DFT results

At the DFT-r2SCAN level, a 2D slab of WO$_2$Cl$_2$ [Cc] (3 layers thick) shows an electron affinity (EA) of 5.85 eV.